{"compound": "orthorhombic BeMg2SeTe3Zn", "space_group": "Amm2, #38", "method": "DFT (r2SCAN)", "me* [m_e]": 0.19}
{"compound": "orthorhombic AuOSeY", "space_group": "Cmme, #67", "method": "rMS-RPBEl", "me* [m_e]": 0.78}